O-vacancy defect near the interface between HfO2 and Ge(001), 1.2 Å into the amorphous HfO2 from interface 1, the upper (001) face of Ge against HfO2, total charge +1, reaction: H in the O vacancy → the vacancy + H on a nearby anion | r²SCAN + transition-state theory with a kT/h prefactor (remark: one path at one site in one model; the products have a lower arrangement; not checked against measurements) | log10(k_reverse [s⁻¹]) at 125 °C, incl. ZPE: 9.8 | log10(k_reverse [s⁻¹]) at 400 °C, incl. ZPE: 11.3
As3≡Ga• dangling bond near the HfO2/GaAs(110) interface, 1.0 Å into the GaAs from interface 1, the upper (110) face of GaAs against HfO2, total charge 0, reaction: Ga• + H2O → Ga-OH + H | r²SCAN + transition-state theory with a kT/h prefactor (remark: one path at one site in one model; the released atom ends up bonded, not free; may include a change elsewhere in the stack; not checked against measurements) | log10(k_reverse [s⁻¹]) at 125 °C, incl. ZPE: -1.1 | log10(k_reverse [s⁻¹]) at 400 °C, incl. ZPE: 4.9
O vacancy near the interface of SiO2 on Si-strained Si0.5Ge0.5(001), 0.9 Å into the Si0.5Ge0.5 from interface 1, total charge 0, reaction: Si-Si + HF → Si-F + H-Si | RPBE + transition-state theory with a kT/h prefactor (remark: one path at one site in one model; not checked against measurements) | log10(k_reverse [s⁻¹]) at 125 °C, incl. ZPE: -13.0 | log10(k_reverse [s⁻¹]) at 400 °C, incl. ZPE: -2.2
a Si dangling bond (backed by three O) near the interface of SiO2 on Si0.75Ge0.25(001) strained to Si, 3.6 Å into the amorphous SiO2 from interface 2, total charge 0, reaction: Si-H + H2S → Si-SH + H2 | r²SCAN + transition-state theory with a kT/h prefactor (remark: one path at one site in one model; the products have a lower arrangement; not checked against measurements) | log10(k_reverse [s⁻¹]) at 125 °C, incl. ZPE: -11.6 | log10(k_reverse [s⁻¹]) at 400 °C, incl. ZPE: -1.4
an O vacancy near the interface of Al2O3 on In-terminated InP(001), 0.1 Å into the amorphous Al2O3 from interface 1, the upper cation-terminated (001) face of InP against Al2O3, total charge 0, reaction: the O vacancy + H2 → 2 H on its cations | r²SCAN + transition-state theory with a kT/h prefactor (remark: one path at one site in one model; the products have a lower arrangement; not checked against measurements) | log10(k_reverse [s⁻¹]) at 125 °C, incl. ZPE: 0.7 | log10(k_reverse [s⁻¹]) at 400 °C, incl. ZPE: 5.9
Si dangling bond back-bonded to one Ge, one O and one Si near the interface of HfO2/SiO2 on Si0.5Ge0.5(001) pseudomorphically strained to Si, 0.4 Å into the Si0.5Ge0.5 from interface 4, the lower (001) face of Si0.5Ge0.5 against SiO2, total charge +1, reaction: Si-H → bare Si + H in a nearby bond | HSE06 + transition-state theory with a kT/h prefactor (remark: one path at one site in one model; this method missed its lab check) | log10(k_reverse [s⁻¹]) at 125 °C, incl. ZPE: 2.4 | log10(k_reverse [s⁻¹]) at 400 °C, incl. ZPE: 6.9
O-vacancy defect near the Hf0.5Zr0.5O2(100) (orthorhombic)/Al2O3 (amorphous) interface, 1.3 Å into the amorphous Al2O3 from interface 1, total charge 0, reaction: the O vacancy + H2 → 2 H on its cations | HISS + transition-state theory with a kT/h prefactor (remark: one path at one site in one model; not checked against measurements) | log10(k_reverse [s⁻¹]) at 125 °C, incl. ZPE: -16.9 | log10(k_reverse [s⁻¹]) at 400 °C, incl. ZPE: -4.5
a Si dangling bond (backed by two Si and one O) near the interface of HfO2/SiO2 on Si(001) (model 2), 0.5 Å into the Si from interface 1, the upper (001) face of Si against SiO2, total charge 0, reaction: Si• + HF → Si-F + H | r²SCAN + transition-state theory with a kT/h prefactor (remark: one path at one site in one model; the released atom ends up bonded, not free; not checked against measurements) | log10(k_reverse [s⁻¹]) at 125 °C, incl. ZPE: -24.9 | log10(k_reverse [s⁻¹]) at 400 °C, incl. ZPE: -9.2
a regular Ge-Ge bond near the interface of GeO2 on Ge(001), 1.1 Å into the Ge from interface 1, total charge 0, reaction: Ge-Ge + HCl → Ge-Cl + H-Ge | RPBE + transition-state theory with a kT/h prefactor (remark: one path at one site in one model; may include a change elsewhere in the stack; an end point may not be fully relaxed; the path dips below its end; not checked against measurements) | log10(k_reverse [s⁻¹]) at 125 °C, incl. ZPE: 7.5 | log10(k_reverse [s⁻¹]) at 400 °C, incl. ZPE: 9.9
N vacancy in the near-interface region of SiO2 on polar-face Al0.25Ga0.75N, 5.9 Å into the Al0.25Ga0.75N from interface 2, the N face, (000-1), of Al0.25Ga0.75N against SiO2, total charge +2, reaction: H in the N vacancy → the vacancy + H on a nearby anion | HISS + transition-state theory with a kT/h prefactor (remark: one path at one site in one model; the products have a lower arrangement; not checked against measurements) | log10(k_reverse [s⁻¹]) at 125 °C, incl. ZPE: 3.2 | log10(k_reverse [s⁻¹]) at 400 °C, incl. ZPE: 7.4
near-interface Si dangling bond (back bonds: 2 Si, 1 O) in SiO2 on Si(001), 1.2 Å into the Si from interface 1, total charge 0, reaction: Si-H + HCl → Si-Cl + H2 | r²SCAN+rVV10 + transition-state theory with a kT/h prefactor (remark: one path at one site in one model; not checked against measurements) | log10(k_reverse [s⁻¹]) at 125 °C, incl. ZPE: -16.3 | log10(k_reverse [s⁻¹]) at 400 °C, incl. ZPE: -4.1
an O vacancy near the interface of amorphous Hf0.5Zr0.5O2 on amorphous SiO2, 1.9 Å into the amorphous Hf0.5Zr0.5O2 from interface 1, total charge +1, reaction: H in the O vacancy → the vacancy + H on a nearby anion | r²SCAN + transition-state theory with a kT/h prefactor (remark: one path at one site in one model; the products have a lower arrangement; not checked against measurements) | log10(k_reverse [s⁻¹]) at 125 °C, incl. ZPE: 10.8 | log10(k_reverse [s⁻¹]) at 400 °C, incl. ZPE: 11.9
near-interface Si dangling bond (back bonds: 2 Si, 1 O) in Al2O3 on Si(001), 0.6 Å into the Si from interface 2, the lower (001) face of Si against Al2O3, total charge 0, reaction: Si• + HF → Si-F + H | HISS + transition-state theory with a kT/h prefactor (remark: one path at one site in one model; the released atom ends up bonded, not free; an end point may not be fully relaxed; more than one step, with one saddle converged; not checked against measurements) | log10(k_reverse [s⁻¹]) at 125 °C, incl. ZPE: -11.0 | log10(k_reverse [s⁻¹]) at 400 °C, incl. ZPE: -1.0
ordinary Al–O bond near the interface between the Al2O3 film and the As-terminated In0.5Ga0.5As(001) surface, 1.0 Å into the amorphous Al2O3 from interface 1, the upper As-terminated (001) face of In0.5Ga0.5As against Al2O3, total charge 0, reaction: Al-O + NH3 → Al-NH2 + H-O | r²SCAN+rVV10 + transition-state theory with a kT/h prefactor (remark: one path at one site in one model; the bonds that change differ from those named; an end point may not be fully relaxed; the products have a lower arrangement; not checked against measurements) | log10(k_reverse [s⁻¹]) at 125 °C, incl. ZPE: 8.8 | log10(k_reverse [s⁻¹]) at 400 °C, incl. ZPE: 10.7
interfacial Si dangling bond (C₃ back-bonds) at nitrided SiO2 on polar 4H-SiC, 0.7 Å into the 4H-SiC from interface 1, the Si face, (0001), of 4H-SiC against nitrided SiO2, total charge 0, reaction: Si-H + HF → Si-F + H2 | r²SCAN + transition-state theory with a kT/h prefactor (remark: one path at one site in one model; the products have a lower arrangement; not checked against measurements) | log10(k_reverse [s⁻¹]) at 125 °C, incl. ZPE: -20.2 | log10(k_reverse [s⁻¹]) at 400 °C, incl. ZPE: -6.4
near-interface Ge dangling bond (back bonds: 2 Ge, 1 O) in Al2O3 on Ge(001), 0.3 Å into the Ge from interface 2, the lower (001) face of Ge against Al2O3, total charge 0, reaction: Ge-H → bare Ge + H on a nearby anion | HSE06 + transition-state theory with a kT/h prefactor (remark: one path at one site in one model; the products have a lower arrangement; not checked against measurements) | log10(k_reverse [s⁻¹]) at 125 °C, incl. ZPE: 9.1 | log10(k_reverse [s⁻¹]) at 400 °C, incl. ZPE: 10.9